First-principles data

## HT-CoLiO2
GW (G0W0@PBE) results
computed energy gap: 2.05 eV

## ZrGeSi2O8 [C2, monoclinic]
rigid-ion Morse (force field) results
average volume per atom: 16.1 Å³ per atom

## TiTaHf2O8 [Pm, monoclinic]
MACE-MPA-0 (machine-learned potential) results
compression modulus: 152 GPa

## AlGaMn4C2 [P-6m2, hexagonal]
SevenNet-0 (machine-learned potential) results
E_form: -0.18 eV per atom

## In3Y2Cd3 [P-6m2, hexagonal]
DFT-PBE results
electronic density of states near the Fermi level (within about 0.2 eV): 0.552 states/eV per atom

## Tl3AsS3 [R3m, rhombohedral], external pressure of 1 GPa
DFT-PBE results
hole effective mass m_h* harmonically averaged over directions: 0.446 mₑ

## GaCoRuCr [P-43m, cubic]
DFT-PBE results
a-axis length: 5.871 Å

## Zn3S2Se [P3m1, trigonal], (0001) in-plane biaxial strain of -1.5%
PET-MAD-S 1.6 (machine-learned potential) results
average volume per atom: 20.2 Å³ per atom